Computed values

compound  space group  system  method  remark  result
TiMnPdCd  Pmmm  +1.5% biaxial strain in the (010) plane, other dimensions held  DFT (r2SCAN)  doubtful  electronic density of states near the Fermi level (within about 0.2 eV) 0.693 states/eV per atom; average Fermi velocity 3.784 10⁵ m/s; near-E<sub>F</sub> spin polarization -19.34 %; maximum local spin moment 3.358 Bohr magnetons
HfTa4Fe  C2/m  -  r2SCAN+rVV10  -  electronic density of states near the Fermi level (within about 0.2 eV) 1.011 states/eV per atom; near-E<sub>F</sub> spin polarization 0.70 %; maximum local spin moment 1.778 Bohr magnetons
CoNi<sub>5</sub>  P-62m  -1% biaxial strain in the (0001) plane  DFT (PBEsol)  -  electronic density of states near the Fermi level (within about 0.2 eV) 1.466 states/eV per atom; near-E<sub>F</sub> spin polarization -79.14 %; maximum local spin moment 1.763 Bohr magnetons; E<sub>strain</sub> 3.135 meV atom⁻¹; average in-plane normal stress (+ tensile, − compressive) -4.741 GPa
Co3CuAl6  P3m1  -  DFT (r2SCAN)  -  electronic density of states near the Fermi level (within about 0.2 eV) 0.618 states/eV per atom
Ti4NbCo5  P4/mmm  -  DFT (r2SCAN)  -  electronic density of states near the Fermi level (within about 0.2 eV) 0.729 states/eV per atom; near-E<sub>F</sub> spin polarization 38.39 %; maximum local spin moment 1.265 Bohr magnetons
Cu<sub>3</sub>SbTe<sub>4</sub>  I-42m  +3% biaxial strain in the (001) plane  optB88-vdW  -  electronic density of states near the Fermi level (within about 0.2 eV) 0.390 states/eV per atom
Ag<sub>8</sub>Ga  I4/mmm  -  OFR2  -  electronic density of states near the Fermi level (within about 0.2 eV) 0.304 states/eV per atom
aluminum antimonide  R-3m  at 6 GPa  DFT (r2SCAN)  -  electronic density of states near the Fermi level (within about 0.2 eV) 0.468 states/eV per atom; average Fermi velocity 15.27 10⁵ m/s
CrNb<sub>4</sub>  C2/m  -  DFT (r2SCAN)  -  electronic density of states near the Fermi level (within about 0.2 eV) 1.129 states/eV per atom
fluorite-type lead dioxide  -  at 4.5 GPa  rSCAN  -  electronic density of states near the Fermi level (within about 0.2 eV) 0.222 states/eV per atom; average Fermi velocity 2.166 10⁵ m/s
HfTiVTe<sub>6</sub>  P3m1  -1.6% biaxial strain in the (0001) plane  r2SCAN+D3(BJ)  -  electronic density of states near the Fermi level (within about 0.2 eV) 0.501 states/eV per atom; near-E<sub>F</sub> spin polarization 43.43 %; maximum local spin moment 1.667 Bohr magnetons; E<sub>strain</sub> 3.776 meV atom⁻¹; average in-plane normal stress (+ tensile, − compressive) -1.404 GPa
Co<sub>2</sub>NiPt<sub>3</sub>  P3m1  -  TPSS  -  electronic density of states near the Fermi level (within about 0.2 eV) 1.115 states/eV per atom; near-E<sub>F</sub> spin polarization -66.15 %; maximum local spin moment 2.051 Bohr magnetons